Relaxed structures from a DFT study of these cases:
- tetrakis(ethylmethylamido)hafnium adsorbed on α-cristobalite SiO2(101) with 4.9 single silanols per nm²
- the reaction O-H* + Hf(NEtMe)4 → O-Hf(NEtMe)3* + HNEtMe (Hf(NEtMe)4 = tetrakis(ethylmethylamido)hafnium) on α-cristobalite SiO2(101) with 4.9 single silanols per nm²

They can include metastable forms and reference structures, such as a clean host or a free molecule. Learned potentials proposed many of the starting structures, and made any amorphous part.

A slab (C12H48HfN4O64Si32), relaxed in r2SCAN+rVV10 with the first 40 atoms held:
161
Lattice="12.8567 0 0 -2.0524 12.6918 0 0 0 30" pbc="T T F"
H 7.08 2.814 6
H 3.353 5.987 6
H -0.375 9.16 6
H 8.755 12.333 6
H 1.73 0.184 6.474
H 10.859 3.357 6.474
H 7.132 6.53 6.474
H 3.405 9.703 6.474
O 5.86 1.102 7.332
O 2.133 4.275 7.332
O 11.262 7.448 7.332
O 7.535 10.621 7.332
Si 6.589 2.542 7.355
Si 2.862 5.715 7.355
Si -0.866 8.888 7.355
Si 8.264 12.061 7.355
Si 2.254 0.294 7.843
O 9.266 0.518 7.774
Si 11.383 3.467 7.843
O 5.539 3.691 7.774
Si 7.656 6.64 7.843
O 1.812 6.864 7.774
Si 3.929 9.813 7.843
O 10.942 10.037 7.774
O 0 2.816 7.898
O 9.129 5.989 7.898
O 5.402 9.162 7.898
O 1.675 12.335 7.898
Si 5.232 0.017 8.345
O 2.383 1.84 8.29
Si 1.505 3.19 8.345
O 11.512 5.013 8.29
Si 10.634 6.363 8.345
O 7.785 8.186 8.29
Si 6.907 9.536 8.345
O 4.058 11.358 8.29
O 7.806 2.577 8.414
O 4.078 5.75 8.414
O 0.351 8.923 8.414
O 9.48 12.096 8.414
Si 9.103 1.716 8.861
O 10.408 2.671 8.865
Si 5.377 4.894 8.855
O 6.683 5.844 8.865
Si 1.645 8.065 8.85
O 2.953 9.014 8.866
Si 10.783 11.24 8.851
O -0.774 12.197 8.863
O 5.256 0.686 9.805
O 1.539 3.824 9.827
O 10.683 6.986 9.827
O 6.919 10.166 9.836
O 1.393 7.5 10.341
O 8.906 1.156 10.37
O 5.177 4.339 10.361
O 10.613 10.673 10.354
Si 4.607 0.388 11.242
O 0.069 2.151 11.221
O 9.238 5.298 11.238
O 5.495 8.47 11.212
O 1.812 11.638 11.187
Si 0.866 3.561 11.262
Si 10.015 6.723 11.263
Si 6.287 9.883 11.299
O 3.554 1.561 11.602
O -0.149 4.766 11.606
O 8.993 7.927 11.578
O 5.274 11.078 11.697
Si 9.372 1.332 11.914
Si 5.641 4.526 11.902
Si 1.922 7.67 11.86
Si 11.093 10.881 11.888
O 3.387 7.018 11.986
O 10.857 0.744 12.141
O 7.123 3.932 12.131
O -0.283 10.294 12.138
O 5.783 0.431 12.339
O 9.474 2.894 12.326
Si 4.902 7.47 12.347
O 2.059 9.225 12.279
O -1.669 12.445 12.284
Si 12.402 1.127 12.37
O 2.019 3.558 12.398
Si 8.67 4.29 12.38
O 5.732 6.074 12.352
O 11.167 6.744 12.398
O 7.469 9.865 12.406
Si 1.276 10.636 12.352
Si 3.34 2.689 12.744
Si 8.815 9.037 12.749
O 4.607 3.691 12.833
Si -0.37 5.884 12.757
O 0.9 6.882 12.845
O 10.048 10.082 12.822
Si 5.004 12.232 12.804
O 8.353 0.518 12.875
O 5.037 8.271 13.73
O -0.23 1.84 13.825
O 8.862 5.017 13.834
O 1.542 11.372 13.785
H 2.478 11.405 14.056
H 0.676 1.794 14.161
O 3.012 1.965 14.169
H -0.431 4.222 14.249
H 9.77 5.039 14.167
O -0.692 5.148 14.176
H 8.576 7.331 14.153
O 8.723 8.284 14.184
O 4.491 11.641 14.214
H 3.322 1.056 14.266
H 5.058 7.819 14.628
H 4.341 5.549 14.852
H 4.95 11.077 14.9
H 6.666 6.12 15.073
H 7.057 9.588 15.197
H 7.158 11.336 15.16
H 3.065 9.404 15.39
H 3.126 6.653 15.481
C 4.029 6.097 15.752
C 7.014 10.475 15.834
H 1.538 8.656 15.851
C 6.418 6.49 16.077
N 5.074 7.064 16.112
C 2.292 9.387 16.175
H 1.821 10.376 16.179
H 7.166 7.249 16.336
H 9.115 10.339 16.3
N 5.672 10.538 16.428
H 5.497 12.652 16.398
H 2.946 4.387 16.506
H 6.539 5.655 16.778
C 8.167 10.43 16.832
C 3.693 5.102 16.855
C 5.408 11.811 17.099
H 4.572 4.532 17.163
Hf 4.838 8.79 17.23
H 8.21 11.331 17.447
N 2.86 9.044 17.475
H 8.069 9.568 17.499
H 4.387 11.822 17.492
H 3.292 5.622 17.729
H 6.091 12.007 17.934
H 1.071 8.268 18.217
C 1.848 8.992 18.507
H 1.337 9.966 18.574
H 7.954 6.877 18.847
H 5.483 6.383 18.901
N 5.692 8.448 19.025
H 5.735 10.486 19.533
C 5.929 7.122 19.576
C 7.402 6.783 19.784
H 2.895 7.639 19.829
C 2.409 8.617 19.864
C 6.078 9.522 19.919
H 7.507 5.757 20.144
H 7.165 9.6 20.05
H 3.15 9.345 20.198
H 5.395 7.026 20.536
H 7.866 7.44 20.52
H 1.609 8.576 20.606
H 5.629 9.387 20.914

A slab (C12H48HfN4O64Si32), relaxed in r2SCAN+rVV10 with the first 40 atoms held:
161
Lattice="12.8567 0 0 -2.0524 12.6918 0 0 0 30" pbc="T T F"
H 7.08 2.814 6
H 3.353 5.987 6
H -0.375 9.16 6
H 8.755 12.333 6
H 1.73 0.184 6.474
H 10.859 3.357 6.474
H 7.132 6.53 6.474
H 3.405 9.703 6.474
O 5.86 1.102 7.332
O 2.133 4.275 7.332
O 11.262 7.448 7.332
O 7.535 10.621 7.332
Si 6.589 2.542 7.355
Si 2.862 5.715 7.355
Si -0.866 8.888 7.355
Si 8.264 12.061 7.355
Si 2.254 0.294 7.843
O 9.266 0.518 7.774
Si 11.383 3.467 7.843
O 5.539 3.691 7.774
Si 7.656 6.64 7.843
O 1.812 6.864 7.774
Si 3.929 9.813 7.843
O 10.942 10.037 7.774
O 0 2.816 7.898
O 9.129 5.989 7.898
O 5.402 9.162 7.898
O 1.675 12.335 7.898
Si 5.232 0.017 8.345
O 2.383 1.84 8.29
Si 1.505 3.19 8.345
O 11.512 5.013 8.29
Si 10.634 6.363 8.345
O 7.785 8.186 8.29
Si 6.907 9.536 8.345
O 4.058 11.358 8.29
O 7.806 2.577 8.414
O 4.078 5.75 8.414
O 0.351 8.923 8.414
O 9.48 12.096 8.414
Si 9.105 1.719 8.852
O 10.406 2.676 8.866
Si 5.376 4.891 8.859
O 6.681 5.845 8.865
Si 1.649 8.073 8.865
O 2.964 9.01 8.861
Si 10.777 11.236 8.851
O -0.778 12.192 8.864
O 5.314 0.648 9.818
O 1.518 3.817 9.832
O 10.665 6.987 9.828
O 6.924 10.169 9.83
O 10.531 10.655 10.335
O 8.918 1.148 10.357
O 5.173 4.342 10.37
O 1.438 7.596 10.398
O 1.759 11.632 11.135
Si 4.572 0.357 11.219
O 0.001 2.187 11.244
O 9.153 5.334 11.22
O 5.494 8.457 11.228
Si 0.844 3.573 11.273
Si 9.963 6.742 11.25
Si 6.259 9.887 11.264
O 3.564 1.596 11.464
O -0.126 4.819 11.614
O 8.951 7.961 11.555
O 5.211 11.07 11.621
Si 9.363 1.359 11.898
Si 5.582 4.507 11.929
Si 11.047 10.86 11.858
Si 1.864 7.831 11.95
O -0.341 10.255 12.035
O 10.826 0.77 12.201
O 7.077 3.954 12.193
O 3.334 7.192 12.18
O -1.719 12.432 12.225
O 9.436 2.925 12.288
O 5.725 0.392 12.374
Si 12.388 1.124 12.384
O 1.995 3.516 12.407
Si 8.631 4.321 12.379
O 5.641 6.064 12.372
O 11.095 6.742 12.404
Si 4.891 7.49 12.39
O 1.984 9.361 12.44
O 7.407 9.919 12.403
Si 1.157 10.79 12.429
Si 3.307 2.605 12.703
Si 8.747 9.062 12.727
Si 4.993 12.24 12.713
O 8.307 0.541 12.825
O 4.557 3.643 12.839
Si -0.402 5.934 12.755
O 9.999 10.074 12.824
O 0.818 6.985 12.864
O 1.285 11.688 13.716
O 8.893 5.036 13.827
O 5.131 8.265 13.819
H 3.135 0.708 13.891
O -0.185 1.78 13.852
O 3.01 1.7 14.014
H 4.691 10.469 14.002
H 0.736 1.703 14.146
H 9.809 5.003 14.139
H 6.042 8.259 14.15
O 8.438 8.288 14.128
O -0.736 5.192 14.171
H 8.716 7.365 14.187
O 4.771 11.427 14.159
H 6.144 2.249 14.33
H -0.351 4.319 14.308
H 8.525 2.429 14.743
H 6.719 10.402 15.005
H 2.191 11.351 15.062
H 9.774 0.329 15.278
H 3.607 9.355 15.3
H 5.148 1.319 15.44
C 6.063 1.935 15.377
H 1.871 9.107 15.476
C 8.452 1.972 15.738
N 7.233 1.197 15.818
H 10.589 1.754 15.922
C 2.745 9.595 15.92
C 9.691 1.14 16.005
H 5.875 2.831 15.986
C 6.933 10.129 16.037
N 2.524 11.056 16.022
H 2.794 0.504 16.068
H 6.803 9.044 16.136
H 8 10.334 16.203
H 8.397 2.814 16.449
H 0.492 10.729 16.4
Hf 4.565 12.096 16.454
H 2.916 9.175 16.913
C 1.319 11.274 16.871
C 2.996 0.038 17.031
H 9.663 0.695 17.003
N 6.11 10.879 16.975
H 3.785 0.598 17.536
H 2.088 0.113 17.632
H 1.503 10.811 17.842
H 6.116 2.051 18.088
H 7.04 8.576 18.344
C 6.629 10.72 18.333
H 7.699 10.983 18.335
N 4.033 12.673 18.328
C 6.147 1.32 18.899
H 5.418 9.011 18.891
C 6.467 9.315 18.906
H 3.583 10.688 18.864
H 6.131 11.439 18.984
H 8.291 1.47 19.102
C 3.576 11.695 19.295
H 5.254 1.497 19.52
H 2.553 11.908 19.638
C 7.403 1.568 19.73
H 6.816 9.285 19.94
H 7.393 2.573 20.157
H 4.216 11.654 20.188
H 7.49 0.858 20.555

A slab (C12H48HfN4O64Si32), relaxed in r2SCAN+rVV10 with the first 40 atoms held:
161
Lattice="12.8567 0 0 -2.0524 12.6918 0 0 0 30" pbc="T T F"
H 7.08 2.814 6
H 3.353 5.987 6
H -0.375 9.16 6
H 8.755 12.333 6
H 1.73 0.184 6.474
H 10.859 3.357 6.474
H 7.132 6.53 6.474
H 3.405 9.703 6.474
O 5.86 1.102 7.332
O 2.133 4.275 7.332
O 11.262 7.448 7.332
O 7.535 10.621 7.332
Si 6.589 2.542 7.355
Si 2.862 5.715 7.355
Si -0.866 8.888 7.355
Si 8.264 12.061 7.355
Si 2.254 0.294 7.843
O 9.266 0.518 7.774
Si 11.383 3.467 7.843
O 5.539 3.691 7.774
Si 7.656 6.64 7.843
O 1.812 6.864 7.774
Si 3.929 9.813 7.843
O 10.942 10.037 7.774
O 0 2.816 7.898
O 9.129 5.989 7.898
O 5.402 9.162 7.898
O 1.675 12.335 7.898
Si 5.232 0.017 8.345
O 2.383 1.84 8.29
Si 1.505 3.19 8.345
O 11.512 5.013 8.29
Si 10.634 6.363 8.345
O 7.785 8.186 8.29
Si 6.907 9.536 8.345
O 4.058 11.358 8.29
O 7.806 2.577 8.414
O 4.078 5.75 8.414
O 0.351 8.923 8.414
O 9.48 12.096 8.414
Si 10.773 11.237 8.848
Si 9.11 1.721 8.852
O 10.405 2.682 8.862
Si 5.375 4.89 8.861
O 6.68 5.845 8.864
Si 1.65 8.07 8.858
O 2.958 9.017 8.863
O -0.775 12.185 8.866
O 5.265 0.633 9.834
O 1.53 3.838 9.817
O 10.65 6.989 9.832
O 6.942 10.168 9.825
O 10.503 10.657 10.329
O 8.967 1.149 10.358
O 5.181 4.33 10.366
O 1.446 7.563 10.38
O 0.069 2.163 11.218
O 9.127 5.355 11.238
O 5.471 8.5 11.23
Si 4.576 0.415 11.276
Si 0.868 3.578 11.259
Si 9.955 6.749 11.26
Si 6.254 9.92 11.254
O 1.7 11.706 11.254
O 3.6 1.654 11.58
O -0.162 4.789 11.576
O 8.956 7.971 11.589
O 5.234 11.129 11.563
Si 11.017 10.851 11.849
Si 9.406 1.382 11.9
Si 5.59 4.522 11.923
Si 1.877 7.769 11.93
O -0.377 10.201 11.993
O 10.878 0.813 12.234
O 7.075 3.937 12.202
O 3.354 7.167 12.171
O -1.688 12.412 12.229
O 9.469 2.953 12.274
O 5.699 6.093 12.31
O 5.741 0.36 12.408
Si 12.454 1.133 12.386
O 2.006 3.588 12.392
Si 8.625 4.32 12.385
O 11.096 6.727 12.408
Si 4.911 7.498 12.38
O 1.971 9.317 12.397
O 7.398 9.94 12.397
Si 1.115 10.693 12.383
Si -0.41 5.893 12.731
Si 8.722 9.082 12.745
Si 5.049 12.234 12.732
O 8.326 0.599 12.812
Si 3.296 2.674 12.832
O 0.823 6.934 12.835
O 9.985 10.085 12.838
O 4.557 3.737 12.877
O -0.039 1.796 13.831
O 5.137 8.213 13.836
O 1.195 11.403 13.839
O 8.874 5.004 13.855
H 1.033 12.36 13.907
H 0.917 1.787 14.05
H 9.799 4.997 14.142
O -0.727 5.14 14.147
H 6.058 8.281 14.124
O 2.996 1.89 14.17
H 8.692 7.427 14.249
O 8.382 8.335 14.156
H 4.726 10.576 14.186
O 4.968 11.51 14.182
H 6.2 1.696 14.252
H -0.351 4.258 14.253
H 2.318 5.131 14.92
H 3.154 6.686 14.859
H 6.052 3.271 14.973
H 5.212 5.704 15.117
C 6.188 2.214 15.211
H 4.162 1.882 15.258
H 8.302 2.457 15.399
H 3.071 12.435 15.378
C 2.478 6.072 15.454
H 1.524 6.596 15.513
N 4.971 1.779 15.959
C 7.489 1.992 15.958
H 7.724 0.932 16.055
C 5.372 5.598 16.194
C 4.989 0.334 16.284
H 0.173 1.323 16.283
H 6.276 4.991 16.328
H 2.029 2.953 16.383
H 1.706 0.514 16.599
H 5.589 6.593 16.607
H 4.038 0.066 16.746
C 3.034 5.817 16.847
N 4.234 4.987 16.866
H 5.8 0.1 16.972
C 0.971 1.205 17.016
H 7.464 2.442 16.957
C 1.608 2.554 17.322
H 3.257 6.779 17.334
H 2.275 5.325 17.463
Hf 4.428 3.145 17.616
H 0.834 3.269 17.641
H 0.538 0.757 17.912
N 2.672 2.509 18.329
H 7.045 5.42 18.412
H 5.061 1.031 19.036
N 5.778 3.025 19.108
H 6.791 1.17 19.378
C 6.69 5.3 19.436
H 5.68 5.71 19.493
C 5.813 1.64 19.558
C 2.231 2.098 19.644
H 1.919 1.048 19.676
H 7.729 3.441 19.746
C 6.709 3.845 19.857
H 1.38 2.705 19.98
H 7.34 5.89 20.084
H 3.039 2.229 20.366
H 5.589 1.557 20.63
H 6.472 3.767 20.929

A slab (C12H48HfN4O64Si32), relaxed in r2SCAN+rVV10 with the first 40 atoms held:
161
Lattice="12.8567 0 0 -2.0524 12.6918 0 0 0 30" pbc="T T F"
H 7.08 2.814 6
H 3.353 5.987 6
H -0.375 9.16 6
H 8.755 12.333 6
H 1.73 0.184 6.474
H 10.859 3.357 6.474
H 7.132 6.53 6.474
H 3.405 9.703 6.474
O 5.86 1.102 7.332
O 2.133 4.275 7.332
O 11.262 7.448 7.332
O 7.535 10.621 7.332
Si 6.589 2.542 7.355
Si 2.862 5.715 7.355
Si -0.866 8.888 7.355
Si 8.264 12.061 7.355
Si 2.254 0.294 7.843
O 9.266 0.518 7.774
Si 11.383 3.467 7.843
O 5.539 3.691 7.774
Si 7.656 6.64 7.843
O 1.812 6.864 7.774
Si 3.929 9.813 7.843
O 10.942 10.037 7.774
O 0 2.816 7.898
O 9.129 5.989 7.898
O 5.402 9.162 7.898
O 1.675 12.335 7.898
Si 5.232 0.017 8.345
O 2.383 1.84 8.29
Si 1.505 3.19 8.345
O 11.512 5.013 8.29
Si 10.634 6.363 8.345
O 7.785 8.186 8.29
Si 6.907 9.536 8.345
O 4.058 11.358 8.29
O 7.806 2.577 8.414
O 4.078 5.75 8.414
O 0.351 8.923 8.414
O 9.48 12.096 8.414
Si 5.379 4.894 8.849
Si 9.103 1.719 8.851
O 10.406 2.673 8.865
O 6.679 5.852 8.862
Si 1.65 8.061 8.852
O 2.951 9.02 8.865
Si 10.782 11.242 8.86
O -0.771 12.192 8.862
O 5.224 0.657 9.83
O 1.535 3.839 9.812
O 10.651 7.001 9.827
O 6.93 10.175 9.825
O 8.884 1.147 10.347
O 5.209 4.318 10.346
O 1.461 7.447 10.335
O 10.608 10.714 10.382
O 0.05 2.181 11.214
Si 0.849 3.59 11.245
O 5.421 8.551 11.24
Si 4.549 0.454 11.283
O 9.165 5.371 11.257
Si 9.978 6.773 11.27
Si 6.239 9.947 11.258
O 1.717 11.722 11.278
O -0.179 4.808 11.534
O 3.552 1.662 11.64
O 8.983 8.003 11.597
O 5.239 11.175 11.577
Si 9.381 1.366 11.872
Si 5.654 4.556 11.883
Si 1.91 7.676 11.873
Si 11.045 10.939 11.93
O 10.847 0.747 12.087
O 9.495 2.934 12.243
O 7.119 3.942 12.182
O 5.787 6.132 12.229
O 3.387 7.093 12.164
O 2.009 9.254 12.184
O -0.348 10.323 12.221
O -1.708 12.494 12.35
O 5.735 0.464 12.395
Si 12.374 1.196 12.398
O 1.999 3.632 12.369
Si 8.67 4.313 12.389
O 11.131 6.769 12.405
Si 4.932 7.49 12.372
O 7.386 9.953 12.4
Si 1.22 10.645 12.386
Si -0.402 5.884 12.721
Si 8.728 9.116 12.747
Si 5.005 12.294 12.721
O 8.329 0.592 12.841
Si 3.318 2.783 12.806
O 4.585 3.812 12.823
O 0.858 6.899 12.829
O 9.975 10.139 12.852
O 12.523 2.004 13.785
O 5.172 8.166 13.841
O 8.927 4.968 13.863
O 1.56 11.218 13.873
H -0.463 4.147 14.11
O -0.719 5.084 14.105
H 2.509 11.234 14.071
O 4.65 11.555 14.141
O 3.112 2.156 14.245
H 9.846 4.936 14.165
H 6.087 8.133 14.156
O 8.386 8.38 14.162
H 8.775 7.512 14.313
H 5.039 10.686 14.291
H 2.44 4.664 14.446
H 0.229 1.723 14.593
H 5.466 2.945 14.953
H -1.749 12.136 15.041
H 4.737 0.701 15.101
H -0.023 12.378 15.239
H 6.813 1.837 15.291
C 2.601 5.137 15.409
H 3.559 5.671 15.364
H 1.808 5.886 15.53
C 5.881 2.255 15.685
C -0.991 12.522 15.737
N 4.902 1.185 15.985
N 0.83 1.24 16.057
H 11.606 1.019 16.168
H 12.108 3.484 16.24
H 2.424 11.122 16.218
Hf 2.707 2.152 16.261
N 2.547 4.165 16.501
H 6.109 2.797 16.604
H -1.014 11.882 16.63
H 4.419 12.599 16.558
C 12.431 1.412 16.783
C 5.488 0.212 16.934
C 12.156 2.861 17.134
C 2.556 11.689 17.139
H 3.55 6.626 17.484
H 1.571 11.977 17.509
H 12.441 0.804 17.7
H 11.204 2.949 17.661
H 1.38 5.431 17.691
H 0.084 3.266 17.775
C 2.314 4.852 17.77
H 5.644 0.735 17.877
H 3.01 11.024 17.875
H 4.392 5.265 18.232
C 3.439 5.796 18.184
N 2.929 1.72 18.292
H 4.676 2.887 18.397
H 1.501 0.216 18.468
H 2.158 4.105 18.549
C 2.159 0.803 19.114
C 4.003 2.325 19.052
H 3.233 6.218 19.17
H 2.836 0.079 19.603
H 4.605 1.574 19.589
H 0.602 2.175 19.745
H 3.647 3.04 19.808
C 1.31 1.475 20.192
H 0.744 0.727 20.753
H 1.925 2.024 20.907

A slab (C12H48HfN4O64Si32), relaxed in r2SCAN+rVV10 with the first 40 atoms held:
161
Lattice="12.8567 0 0 -2.0524 12.6918 0 0 0 30" pbc="T T F"
H 7.08 2.814 6
H 3.353 5.987 6
H -0.375 9.16 6
H 8.755 12.333 6
H 1.73 0.184 6.474
H 10.859 3.357 6.474
H 7.132 6.53 6.474
H 3.405 9.703 6.474
O 5.86 1.102 7.332
O 2.133 4.275 7.332
O 11.262 7.448 7.332
O 7.535 10.621 7.332
Si 6.589 2.542 7.355
Si 2.862 5.715 7.355
Si -0.866 8.888 7.355
Si 8.264 12.061 7.355
Si 2.254 0.294 7.843
O 9.266 0.518 7.774
Si 11.383 3.467 7.843
O 5.539 3.691 7.774
Si 7.656 6.64 7.843
O 1.812 6.864 7.774
Si 3.929 9.813 7.843
O 10.942 10.037 7.774
O 0 2.816 7.898
O 9.129 5.989 7.898
O 5.402 9.162 7.898
O 1.675 12.335 7.898
Si 5.232 0.017 8.345
O 2.383 1.84 8.29
Si 1.505 3.19 8.345
O 11.512 5.013 8.29
Si 10.634 6.363 8.345
O 7.785 8.186 8.29
Si 6.907 9.536 8.345
O 4.058 11.358 8.29
O 7.806 2.577 8.414
O 4.078 5.75 8.414
O 0.351 8.923 8.414
O 9.48 12.096 8.414
Si 5.376 4.887 8.845
Si 10.776 11.239 8.849
Si 9.104 1.718 8.857
O 10.407 2.675 8.863
O 6.677 5.847 8.866
Si 1.654 8.069 8.861
O 2.957 9.02 8.861
O -0.776 12.19 8.866
O 5.284 0.67 9.812
O 1.52 3.819 9.832
O 10.691 7.006 9.819
O 6.883 10.176 9.835
O 5.168 4.254 10.315
O 10.53 10.666 10.339
O 8.921 1.156 10.361
O 1.497 7.54 10.386
Si 4.592 0.401 11.241
O 9.188 5.341 11.181
Si 9.985 6.751 11.236
O 1.746 11.681 11.153
O 0.034 2.175 11.255
Si 0.85 3.576 11.274
O 5.432 8.548 11.28
Si 6.228 9.963 11.298
O 3.552 1.609 11.534
O 8.965 7.965 11.534
O -0.141 4.809 11.608
O 5.239 11.16 11.709
Si 5.631 4.487 11.844
Si 9.361 1.369 11.906
Si 1.918 7.773 11.938
Si 11.041 10.865 11.861
O -0.34 10.256 12.026
O 7.12 3.923 12.101
O 5.73 6.065 12.142
O 10.831 0.759 12.184
O 9.501 2.944 12.269
Si 8.662 4.317 12.329
O 3.383 7.172 12.266
Si 1.178 10.73 12.347
O -1.712 12.426 12.259
O 5.721 0.436 12.388
Si 12.384 1.123 12.389
O 2.002 3.563 12.41
O 11.114 6.76 12.395
Si 4.963 7.458 12.383
O 2.003 9.331 12.354
O 7.426 9.935 12.397
Si 3.333 2.687 12.721
Si -0.396 5.93 12.748
Si 8.746 9.064 12.7
O 4.584 3.717 12.807
O 0.845 6.961 12.849
O 10.017 10.056 12.83
O 8.304 0.622 12.86
Si 4.977 12.286 12.871
O 1.302 11.592 13.698
O 8.888 5.061 13.774
O -0.213 1.789 13.858
O 5.39 7.983 13.871
H 6.341 7.891 14.04
H 3.254 0.942 14.087
O 3.046 1.892 14.113
H 9.787 4.986 14.125
H 8.769 7.356 14.147
O 8.427 8.258 14.094
H 0.705 1.755 14.162
O -0.729 5.203 14.17
H 6.073 2.201 14.317
H -0.371 4.319 14.304
O 4.752 11.665 14.313
H 3.283 9.053 14.513
H 1.786 11.299 14.573
H 7.296 3.393 14.782
H 5.909 9.767 15.05
H 7.162 11.646 15
C 6.566 2.679 15.163
H 2.498 7.617 15.16
H 0.862 9.444 15.227
H 7.965 1.081 15.429
C 2.842 8.621 15.411
H 8.225 10.369 15.631
H 5.812 3.242 15.716
C 7.331 10.965 15.833
C 1.719 9.497 15.917
C 7.248 1.64 16.036
N 6.142 10.095 15.988
N 2.167 10.886 16.036
H 7.137 8.257 16.198
H 3.633 8.505 16.158
H 0.171 11.55 16.224
Hf 4.207 11.417 16.314
H 3.442 0.058 16.657
N 6.326 0.706 16.668
H 7.491 11.545 16.741
C 1.145 11.688 16.711
H 7.832 2.148 16.823
C 6.447 8.873 16.784
H 5.517 8.311 16.888
H 1.344 9.131 16.885
H 4.765 2.016 17.275
C 5.523 1.344 17.696
H 1.037 11.409 17.768
C 7.049 9.135 18.148
H 3.001 9.338 18.064
H 8.018 9.63 18.077
H 5.009 0.593 18.298
H 6.152 1.943 18.372
N 4.295 10.988 18.366
H 7.931 0.604 18.467
H 7.208 8.179 18.648
H 6.386 9.74 18.76
H 6.949 11.936 18.811
C 3.54 9.851 18.861
C 6.117 12.527 19.199
H 4.188 9.105 19.353
C 4.921 11.643 19.509
H 2.79 10.153 19.61
H 8.512 0.325 20.113
H 4.167 12.232 20.06
H 5.252 10.872 20.226

A slab (C12H48HfN4O64Si32), relaxed in r2SCAN+rVV10 with the first 40 atoms held:
161
Lattice="12.8567 0 0 -2.0524 12.6918 0 0 0 30" pbc="T T F"
H 7.08 2.814 6
H 3.353 5.987 6
H -0.375 9.16 6
H 8.755 12.333 6
H 1.73 0.184 6.474
H 10.859 3.357 6.474
H 7.132 6.53 6.474
H 3.405 9.703 6.474
O 5.86 1.102 7.332
O 2.133 4.275 7.332
O 11.262 7.448 7.332
O 7.535 10.621 7.332
Si 6.589 2.542 7.355
Si 2.862 5.715 7.355
Si -0.866 8.888 7.355
Si 8.264 12.061 7.355
Si 2.254 0.294 7.843
O 9.266 0.518 7.774
Si 11.383 3.467 7.843
O 5.539 3.691 7.774
Si 7.656 6.64 7.843
O 1.812 6.864 7.774
Si 3.929 9.813 7.843
O 10.942 10.037 7.774
O 0 2.816 7.898
O 9.129 5.989 7.898
O 5.402 9.162 7.898
O 1.675 12.335 7.898
Si 5.232 0.017 8.345
O 2.383 1.84 8.29
Si 1.505 3.19 8.345
O 11.512 5.013 8.29
Si 10.634 6.363 8.345
O 7.785 8.186 8.29
Si 6.907 9.536 8.345
O 4.058 11.358 8.29
O 7.806 2.577 8.414
O 4.078 5.75 8.414
O 0.351 8.923 8.414
O 9.48 12.096 8.414
Si 1.648 8.067 8.843
Si 10.783 11.24 8.848
Si 9.102 1.717 8.863
O 10.408 2.67 8.865
Si 5.374 4.892 8.852
O 6.682 5.841 8.866
O 2.954 9.016 8.866
O -0.774 12.197 8.864
O 5.27 0.698 9.798
O 1.518 3.819 9.834
O 10.692 6.964 9.837
O 6.935 10.163 9.841
O 5.139 4.326 10.347
O 1.409 7.493 10.33
O 10.62 10.656 10.346
O 8.904 1.161 10.373
Si 4.636 0.378 11.236
O 5.586 8.414 11.214
O 1.851 11.625 11.154
O 0.095 2.149 11.272
Si 0.886 3.561 11.293
O 9.264 5.283 11.29
Si 10.053 6.697 11.287
Si 6.328 9.85 11.309
O 3.574 1.532 11.619
O 9.029 7.907 11.597
O -0.122 4.762 11.676
O 5.295 11.017 11.733
Si 1.987 7.668 11.827
Si 9.392 1.307 11.915
Si 5.664 4.472 11.87
O 3.444 6.995 11.929
Si -1.712 10.866 11.862
O 7.142 3.843 11.992
O 10.877 0.701 12.097
O -0.232 10.267 12.089
O 2.137 9.224 12.242
O 5.822 0.404 12.321
O 5.783 6.014 12.34
Si 4.96 7.414 12.33
Si 1.326 10.617 12.314
O -1.632 12.424 12.26
Si 12.412 1.093 12.382
O 9.486 2.858 12.371
O 2.068 3.551 12.399
Si 8.657 4.242 12.382
O 11.21 6.734 12.417
O 7.513 9.838 12.42
Si 8.871 9.034 12.745
Si 3.373 2.666 12.757
O 4.654 3.65 12.836
Si -0.299 5.916 12.802
O 0.966 6.918 12.832
O 10.126 10.052 12.823
Si 5.03 12.202 12.808
O 8.389 0.47 12.876
O 5.083 8.2 13.721
O 1.566 11.347 13.753
O 12.554 1.729 13.87
O 8.808 4.878 13.872
H 8.594 5.811 13.992
H 2.487 11.339 14.071
H 0.594 1.895 14.185
O 3.057 1.947 14.185
O 8.768 8.262 14.184
O 4.498 11.647 14.229
H 3.318 1.02 14.253
O -0.408 5.31 14.302
H 11.766 4.649 14.45
H 3.514 5.874 14.537
H 4.72 7.834 14.593
H 9.508 8.412 14.777
H 0.712 8.669 14.87
H 4.942 11.116 14.936
H 2.317 7.01 15.122
H 6.733 9.159 15.257
H 7.243 10.835 15.345
C 3.136 6.363 15.449
H 5.784 5.907 15.522
H -0.36 9.848 15.626
C 0.15 8.895 15.777
H 1.739 4.803 15.916
H -0.602 8.113 15.91
C 6.822 10.008 15.932
N 4.189 7.214 16.017
H 1.076 11.538 16.135
H 8.767 0.173 16.287
H 7.023 0.429 16.269
C 2.596 5.289 16.383
C 5.385 6.457 16.386
N 5.524 10.339 16.504
H 3.342 4.521 16.593
H 6.179 7.136 16.718
H 7.557 9.764 16.717
H 2.641 11.932 16.84
C 7.863 0.131 16.897
N 2.181 9.888 16.878
C 1.771 11.278 16.939
C 1.077 8.943 16.989
Hf 3.999 9.035 16.999
H 1.496 7.935 17.145
H 5.201 5.742 17.195
H 2.274 5.72 17.336
C 5.597 11.432 17.486
H 7.971 0.862 17.7
H 0.491 9.164 17.897
H 1.282 11.503 17.898
H 4.667 11.438 18.075
H 6.402 11.214 18.205
H 6.347 8.511 18.716
N 4.262 8.64 18.97
H 2.26 8.402 19.503
C 5.594 8.44 19.508
H 5.699 7.449 19.973
C 3.222 8.601 19.986
H 2.844 10.722 20.135
H 5.863 9.19 20.264
H 3.405 7.754 20.665
C 3.106 9.891 20.793
H 4.045 10.137 21.292
H 2.334 9.804 21.561
